DFT results

Task: estimate the HSE06@PBE result for a freestanding sheet of SrBiS2F in P4/nmm (2 layers) (remark: doubtful: the k-points may have missed a band edge, or a crossing of bands).
Answer: conduction band minimum below the vacuum level 4.29 eV

Q: What does PBEsol give for HfTiGe2Si2(1 0 0) surface in C2 (4.3 Å film)?
A: The WF is 4.30 eV.

Q: What does PBEsol give for VNiSi(1 1 0) surface in F-43m (9.6 Å film)?
A: The mean nearest-neighbor separation is 2.299 Å, the distance between the top and bottom atomic planes of the slab is 7.806 Å and the minimum atomic pair distance r_min is 2.253 Å.

Q: What does HSE06+D3(BJ)-ATM give for a V_Ga[0] center in In5GaAs5Sb in P3m1 (48-atom cell)?
A: The calculated occupied-unoccupied gap is 0.000 eV.

Task: estimate the revPBE result for NaLiS2 in P3m1.
Answer: me* 0.52 m_0

Q: What does r2SCAN give for a V_Sc[0] center in ScInO3 in R-3 (40-atom cell)?
A: The average outward relaxation of the first-neighbor shell around the defect is 0.216 Å and the maximum change in position of a host atom is 0.289 Å.

Q: What does PBEsol give for a S_P[0] center in Nb4C2PS in P-6m2 (under +2.4% of biaxial strain in the (0001) plane, 32-atom cell)?
A: The electronic density of states near the Fermi level (within about 0.4 eV) is 0.400 states/eV per atom.

Q: What does PBEsol give for ScGaO3 in R-3?
A: The density ρ is 5.098 g/cm³, the mean nearest-neighbor separation is 1.968 Å, the length of lattice vector a is 5.157 Å, the length of lattice vector c is 13.80 Å and the avg. distance from Ga to its 6 NNs is 2.015 Å.

Task: estimate the PW91 result for rocksalt nickel hydride(1 1 0) surface (21.1 Å film) (remark: doubtful: it includes the strain energy of another functional's geometry).
Answer: γ_surf 1.53 J/m2

Task: estimate the PBE+D4 result for Al4BSbAs4 in Imm2 (remark: doubtful: it includes the strain energy of another functional's geometry).
Answer: enthalpy of mixing ΔH_mix from the Imm2 end members Al4BSb5 and Al4BAs5 -26.08 meV/atom

Task: estimate the r2SCAN result for LaTaO4 in Cmc21.
Answer: calculated widest DOS gap near the Fermi level EF 3.843 eV and calculated occupied-unoccupied gap 3.843 eV

Q: What does HSE06 give for the (11-20) surface of Cs2TiCl3Br3 in R3m (11.1 Å film)?
A: The conduction band minimum below the vacuum level is 4.37 eV.